Computed values

Within r²SCAN, Ir on Ga's site in zinc-blende GaAs (F-43m) (charge +2, atom: As with 1 Ir at 2.37 Å and 3 Ga at 2.52 Å, 2.4 Å from the defect) is found to have a QTAIM atomic charge of As in the ground state of -0.33 e and a Δq_Bader(As) relative to the pristine bulk of 0.34 e.